First-principles data

[r²SCAN] hexagonal NaLiO2 (#194): atomic volume = 10.3 A^3/atom
[r²SCAN] NiAl2 (P-3m1), +0.5% biaxial strain in the (0001) plane (remark: without LO-TO splitting): highest Γ-point phonon frequency = 369 cm^-1